DFT results

## SnPtO4 [Cmmm]
HSEsol results
theoretical band gap: 1.36 eV

## Cd3SSe2(010) surface [Cc], 6.4 Å thick film
r²SCAN results
theoretical smallest direct gap: 1.914 eV

## SnGe2SiSe7S [P1]
revPBE0 results
energy of mixing from SnGe2SiSe8 and SnGe2SiS8 in the P2 structure: -2.093 meV/atom

## YAgS2(001) surface [P-421m], 8.2 Å thick film
r²SCAN results
ionization energy: 5.71 eV

## MgCu2SnTe4 [P-42m]
GGA-PBEsol results
remark: doubtful: the average over energy may be far from the value at the Fermi level itself, and can even change the other way
density of states within about 0.4 eV of the Fermi level: 0.219 states/eV per atom

## MgZn2Se2Te [Cm]
GGA-PBEsol results
median energy of the optical transitions: 4.965 eV

## Ta2NbCN2 [P3m1]
GGA-PBEsol results
remark: without LO-TO splitting
highest zone-center phonon frequency: 682 cm-1

## CaPbTi2O6 [Amm2]
HSE results
theoretical widest gap near the Fermi level: 3.860 eV
theoretical gap between filled and empty levels: 3.860 eV

## ordered Al0.75In0.25N [Amm2]
LDA results
remark: doubtful: it includes the strain energy of another functional's geometry
energy of mixing from AlN and InN in the P42/mnm structure: 65.46 meV/atom

## MnHgTe2(11-20) surface [R-3m], 7.6 Å thick film
HSEsol results
remark: doubtful: this k-mesh is coarse for a metal
work function: 4.68 eV

## MnCo2Si [P4/mmm]
r²SCAN results
lattice constant a: 3.900 Å
lattice constant c: 2.880 Å

## lithium permanganate [Cmcm], magnesium substituting for lithium (MgLi), 1 out of 8
HSE results
remark: doubtful: it includes the strain energy of another functional's geometry
substitution energy: -1.81 eV

## tetragonal diplatinum silicide
r²SCAN results
lattice constant a: 3.943 Å
lattice constant c: 5.961 Å
measured: a = 3.93, c = 5.91 Å (tetragonal)

## Ba4CaAl5Sn [P-6m2], zinc substituting for tin (ZnSn), 1 out of 4
r²SCAN results
substitution energy: 2.19 eV

## In4NP3 [Amm2], germanium substituting for indium (GeIn) (next to 4 P), 1 out of 16
r2SCAN+D3(BJ) results
remark: doubtful: it includes the strain energy of another functional's geometry
substitution energy: -0.17 eV

## 6H-SiC [P63mc], Mo substituting for Si (site 1 of 3), 4.17% Mo
HISS results
theoretical gap between filled and empty levels: 1.542 eV
net spin moment of the cell: 2 μB
largest spin moment on one atom: 1.167 μB

## FePd7 [Fm-3m], nickel substituting for iron (NiFe), 1 out of 4
MACE-MPA-0 (machine-learned potential) results
substitution energy: 0.47 eV

## SrMgLaIn [F-43m]
r²SCAN results
density of states within about 0.2 eV of the Fermi level: 0.626 states/eV per atom
mean Fermi velocity: 3.565 10⁵ m/s

## Mg2Pt5Sb [Pbam], lead substituting for antimony (PbSb), 1 out of 4
GGA-PBEsol results
density of states within about 0.4 eV of the Fermi level: 0.331 states/eV per atom

## MgSb2P2O10 [P1]
r2SCAN+D3(BJ)-ATM results
theoretical widest gap near the Fermi level: 3.014 eV
theoretical gap between filled and empty levels: 3.014 eV

## Tl5BiTe4, (110)-oriented film, thickness: approx. 9 Å, indexing: ordered cell, substitution: Ag for outermost Tl
HSE results
theoretical band gap: 1.35 eV

## FeIr2(11-20) surface [P-3m1], 5.3 Å thick film
GGA-PBEsol results
surface energy: 3.17 J/m2

## Cu2HfSe3 [P21/m], sheet, 2 layers
rVV10 results
theoretical band gap: 0.38 eV

## Rh2Pd7(10-10) surface [P-31m], 4.1 Å thick film
HSE results
density of states within about 0.2 eV of the Fermi level: 0.919 states/eV per atom